When substitutional Te on the S site in triclinic Ge4SeS3 (space group #2) (an ordered alloy, on the 2i site with 3 Ge neighbours at a mean 2.43 Å) is calculated with r2SCAN+rVV10, the Bader charge of the Te atom (defect charge 0) is -0.39 e.